Computed values

Task: estimate the DFT (r2SCAN) result for the Sr-C pair (Sr$_{\mathrm{Hf}}$–C$_{\mathrm{O}}$) in m-hafnium dioxide (charge state +2, 3-fold coordinated O site, C1 symmetry).
Answer: average distance between the defect C atom and 2 neighboring O atoms 1.324 Å and total magnetic moment (spin contribution) 0 Bohr magnetons